First-principles data

SrCa3Mg2Ir2O12 (Pn-3) was studied in r2SCAN, where its energy gain of the lowest magnetic state found (collinear or noncollinear) over the trial's own order equals 6.0 meV per magnetic atom, its stabilisation energy of non-collinear magnetic order at fixed crystal structure equals 2.6 meV per magnetic atom, its angle between moments on the nearest non-collinearly aligned neighbours equals 95 deg, its energy gain of noncollinear order over the lowest collinear state equals 2.4 meV per magnetic atom, its energy gain of noncoplanar order over the lowest coplanar or collinear state equals 0.0 meV per magnetic atom and its net magnetization after relaxing the spin orientations equals 0.00 T.